HSE06 + spin-orbit coupling gives negative charge carriers (e⁻) in tetragonal Lu2MgGe2 (P4/mbm) a S at carrier concentration 1e+18 cm⁻³ and T = 900 K of 7 μV K⁻¹, a S at carrier concentration 1e+19 cm⁻³ and T = 900 K of 7 μV K⁻¹, a S at carrier concentration 1e+20 cm⁻³ and T = 900 K of 7 μV K⁻¹ and a S at carrier concentration 1e+21 cm⁻³ and T = 900 K of 7 μV K⁻¹.
r2SCAN predicts that monoclinic indium orthotantalate (C2/m) (T = 600 K) has a κL ∥ a (within one 100 nm grain) of 2.1 W/mK, an intragranular κ_lat along the b axis (grain size 100 nm) of 4.2 W/mK and a lattice thermal conductivity κL of an individual 100 nm crystallite along the c axis of 2.0 W/mK.